## 2H-aluminum nitride, N(i)-H(i) complex, charge +1, spin 1/2, about C1 symmetry, nucleus: Al with 4 N at 1.83 to 1.90 Å, 2.66 Å from the atom with the most spin
DD-PBE0 on HSE06 geometries results
remark: the isotropic part lacks core polarization
²⁷Al isotropic hyperfine coupling constant: 40.2 MHz
²⁷Al dipolar hyperfine coupling b (A_∥ = a_iso + 2b): 5.77 MHz

## corundum (aluminum oxide), Ge(Al) defect, charge -2, spin 1/2, about C3 symmetry, nucleus: Al with 6 O at 1.78 to 2.00 Å, 4.04 Å from the atom with the most spin, mean of 3 alike
PBEsol on HSE06 geometries results
remark: this charge is never the stable one; the isotropic part lacks core polarization
²⁷Al isotropic hyperfine coupling constant: 2.88 MHz
²⁷Al dipolar hyperfine coupling b (A_∥ = a_iso + 2b): 0.38 MHz